Simulation summary

Y3Te2S2 (space group C2/m, no. 12); PBEsol (remark: doubtful: a label or description may not fit the structure that was computed); d_avg (Y site to first-shell neighbours): 2.815 Å